Computed values

We ran PBEsol+D3 on BiSbI6 (R3, No. 146) and found that its hole eff. mass (directional harmonic avg.) is 1.373 m_e.
When RhCo (P-6m2) is calculated with revPBE, the mean density of states in a window of roughly ±0.2 eV centred on EF is 1.060 states/eV per atom, the average band velocity magnitude at EF is 3.672 10⁵ m/s, the spin polarisation of the electronic states near the Fermi level is -28.64 % and the maximum local spin moment is 1.929 μB.